First-principles data

crystal & case & theory & remark & theoretical mean energy of the minority-spin Tl p level in the gap (above the valence band edge) [eV] & theoretical bottom of the minority-spin Tl p level in the gap (above the valence band edge) [eV] & theoretical top of the minority-spin Tl p level in the gap (above the valence band edge) [eV] & filling of the minority-spin Tl p level in the gap [%] & share on Tl of the minority-spin Tl p level in the gap [%] \\
\hline
3C-SiC (F-43m) at a substitutional Tl doping level of 7.6×10²⁰/cm³ (1.56% of C sites) & neutral dopants on a regular lattice, r2SCAN cell of the dopant-free crystal, SOC off & r2SCAN meta-GGA & not checked against measurements; its carriers are neither clearly free nor bound & 1.69 & 1.33 & 1.96 & 66 & 30 \\